Simulation summary

compound, space group, expt., method, remark, result
cubic spinel CoFe2O4, -, "saturation magnetisation = 0.5 T (inverse spinel, 298 K)", r2SCAN+U, -, maximum on-site magnetic moment 4.00 μ_B; magnetic polarization J 1.08 T; energy change from FM to the most stable non-FM ordering -93.1 meV per magnetic atom
Sr4Ni2O3(AsO4)2, R-3m, -, DFT-r2SCAN, -, maximum on-site magnetic moment 1.48 μ_B; magnetic polarization J 0.00 T; energy change from FM to the most stable non-FM ordering -226 meV per magnetic atom
La2IrO6, P-3, -, DFT-r2SCAN, -, maximum on-site magnetic moment 1.07 μ_B; magnetic polarization J 0.00 T
Li2NiMnO4 (lithium nickel manganese oxide), P2, -, r2SCAN+U, -, maximum on-site magnetic moment 2.77 μ_B; magnetic polarization J 0.52 T; energy change from FM to the most stable non-FM ordering -5 meV per magnetic atom
ScRuZn, Cmcm, -, DFT-r2SCAN, -, maximum on-site magnetic moment 0.29 μ_B; magnetic polarization J 0.06 T; magnitude of the spin polarization at the Fermi level 12 %; energy change from FM to the most stable non-FM ordering 1 meV per magnetic atom
GdAuGe (gadolinium gold germanide), P-6m2, -, DFT-r2SCAN, -, maximum on-site magnetic moment 7.09 μ_B; magnetic polarization J 0.00 T; magnitude of the spin polarization at the Fermi level 0.0 %; energy change from FM to the most stable non-FM ordering -10 meV per magnetic atom
Fe-Co-Ir-Pd compound Fe4Co2IrPd, P4/mmm, -, DFT-r2SCAN, -, maximum on-site magnetic moment 3.24 μ_B; magnetic polarization J 2.03 T; magnitude of the spin polarization at the Fermi level 69 %; energy change from FM to the most stable non-FM ordering 157.3 meV per magnetic atom
MgNiF5, C2/c, -, r2SCAN+U, -, maximum on-site magnetic moment 0.91 μ_B; magnetic polarization J 0.00 T; energy change from FM to the most stable non-FM ordering -24 meV per magnetic atom
Y3CrO6 (yttrium chromium oxide), R3, -, r2SCAN+U, -, maximum on-site magnetic moment 2.48 μ_B; magnetic polarization J 0.00 T; energy change from FM to the most stable non-FM ordering -1 meV per magnetic atom
GdCo2B2 (gadolinium cobalt boride), I4/mmm, saturation moment per atom = 1.28 μB, DFT-r2SCAN, -, maximum on-site magnetic moment 7.06 μ_B; magnetic polarization J 1.38 T; magnitude of the spin polarization at the Fermi level 6 %; energy change from FM to the most stable non-FM ordering 3 meV per magnetic atom
RbRuBrF5, P2_1/m, -, r2SCAN+rVV10, -, maximum on-site magnetic moment 1.49 μ_B; magnetic polarization J 0.00 T; energy change from FM to the most stable non-FM ordering -40.7 meV per magnetic atom
Li2Mn3CuAs3 (lithium manganese copper arsenide), Pmmn, -, DFT-r2SCAN, -, maximum on-site magnetic moment 4.00 μ_B; magnetic polarization J 0.00 T; energy change from FM to the most stable non-FM ordering -414 meV per magnetic atom
HfFeSi2, Immm, -, DFT-r2SCAN, the magnetic order is undecided, maximum on-site magnetic moment 1.81 μ_B; magnetic polarization J 0.12 T; magnitude of the spin polarization at the Fermi level 4 %; energy change from FM to the most stable non-FM ordering -7 meV per magnetic atom
NaV2F6 (sodium vanadium fluoride), P4_2/mnm, -, r2SCAN+U, -, maximum on-site magnetic moment 2.11 μ_B; magnetic polarization J 0.52 T; energy change from FM to the most stable non-FM ordering 11 meV per magnetic atom
NaNiTiCl7 (sodium nickel titanium chloride), P-1, -, DFT-PBE, -, maximum on-site magnetic moment 1.44 μ_B; magnetic polarization J 0.04 T; energy change from FM to the most stable non-FM ordering 10 meV per magnetic atom
FeTcF7 (iron technetium fluoride), P-1, -, r2SCAN+U, -, maximum on-site magnetic moment 4.07 μ_B; magnetic polarization J 0.00 T; energy change from FM to the most stable non-FM ordering -84.2 meV per magnetic atom